Simulation summary

At the HSE06 level, Ca on Ga's site next to Mg on Ga's site in wurtzite GaN in P63mc (charge 0, spin 1, about C1 symmetry, nucleus: Ga with 4 N at 1.93 to 1.94 Å, 1.93 Å from the atom with the most spin) shows a quadrupole coupling eQVzz/h of ⁶⁹Ga of 13.0 MHz, a field-gradient asymmetry η of 0.51, a net spin on the atom (in its Voronoi cell) of -0.007 electrons, a net s spin on the atom (in its PAW sphere) of -0.006 electrons, a net p spin on the atom (in its PAW sphere) of -0.013 electrons and a net d spin on the atom (in its PAW sphere) of 0.009 electrons.